## Al1 As1 Ga3 P3 (space group Pmm2), neutral Ga-site vacancy (site 2 of 3), relative to the pure elements, supercell of 32 atoms
DFT (LDA) results
remark: doubtful: it includes the strain energy of another functional's geometry
defect formation enthalpy ΔH_f: 4.5 eV

## Al5 Ca2 Ga2 (space group P4/mmm), Sn-for-Ga substitution, 1 out of 8
DFT-r2SCAN results
DOS near E_F (about ±0.4 eV): 0.310 states/eV per atom